We ran r2SCAN meta-GGA on interstitial H in Co (cobalt) (Fm-3m, no. 225) (108-site supercell) and found that its H magnetic moment is 0.02 Bohr magnetons.